DFT results

We ran r2SCAN on C4NbSiTi2(11-20) (space group #156) (slab thickness = 8.1 Å) and found that its density of states within about 0.2 eV of the Fermi energy is 0.317 states/eV per atom.
When HfN2Ti2(100) (space group #71) (slab thickness = 6.2 Å) is calculated with r²SCAN+D3(BJ)-ATM+SOC, the density of states within about 0.2 eV of the Fermi energy is 0.626 states/eV per atom.
When CaCuGa2Pd(100) (space group #119) (slab thickness = 6.4 Å) is calculated with HISS (remark: doubtful), the density of states within about 0.2 eV of the Fermi energy is 0.353 states/eV per atom.
We ran SOGGA on CoLa3(100) (space group #62) (slab thickness = 6.9 Å) and found that its density of states within about 0.2 eV of the Fermi energy is 1.110 states/eV per atom.
When AuCu3-type Tl3Y(111) (space group #221) (slab thickness = 8.1 Å) is calculated with PBEsol (remark: doubtful), the density of states within about 0.2 eV of the Fermi energy is 0.677 states/eV per atom.
We ran PBEsol on Mg2RhSi (space group #194) and found that its density of states within about 0.2 eV of the Fermi energy is 0.226 states/eV per atom.
We ran PBEsol on the (10-10) surface of TaW6 (space group R-3) (3.4 Å film) and found that its density of states within about 0.2 eV of the Fermi energy is 1.186 states/eV per atom.
When CoMoP(100) (space group #62) (slab thickness = 11.5 Å) is calculated with TASK, the density of states within about 0.2 eV of the Fermi energy is 0.771 states/eV per atom.
We ran r²SCAN+D3(BJ) on a 2D sheet of AgO3Se (space group #11) (layer count 1) and found that its density of states within about 0.2 eV of the Fermi energy is 0.558 states/eV per atom.
Experimentally, MnTe (NiAs type, P63/mmc) has an ordered moment of 5 μB (for Mn). When wurtzite MnTe (space group P63mc) is calculated with LDA (remark: not the ground state), the density of states within about 0.2 eV of the Fermi energy is 0.732 states/eV per atom, the average Fermi velocity is 1.362 10⁵ m/s, the spin polarization near the Fermi level is -71.14 % and the maximum spin magnetic moment on a single atom is 4.193 μ_B.
We ran LDA on CoV7(100) (space group #139) (slab thickness = 10.3 Å) and found that its density of states within about 0.2 eV of the Fermi energy is 1.110 states/eV per atom.
We ran HSE06 on Ag2Cu(101) (space group #129) (slab thickness = 8.2 Å) and found that its density of states within about 0.2 eV of the Fermi energy is 0.279 states/eV per atom.